First-principles data

ZnSiSb2 in I-42d by DFT-r2SCAN → shear modulus G 35 GPa, E-modulus 87 GPa
AgCd$_{2}$InS$_{4}$ in Pmn2$_{1}$, #31 by DFT-r2SCAN → shear modulus G 16 GPa, E-modulus 44 GPa
LiCu$_{2}$ in Fd-3m, #227 by r²SCAN+rVV10 → shear modulus G 42 GPa, E-modulus 108 GPa
RuRh in P-6m2, #187 by DFT-r2SCAN → shear modulus G 149 GPa, E-modulus 385 GPa
BaMg6Si2 in C2/m by DFT-r2SCAN → shear modulus G 31 GPa, E-modulus 74 GPa
Ca3Ga2O6 in P21/c by DFT-PBEsol → shear modulus G 34 GPa, E-modulus 90 GPa
NbMo$_{3}$ in Fm-3m, #225 by DFT-r2SCAN → shear modulus G 107 GPa, E-modulus 280 GPa
Y$_{7}$Sc$_{24}$MoO$_{48}$ in R-3, #148 by DFT-r2SCAN → shear modulus G 79 GPa, E-modulus 206 GPa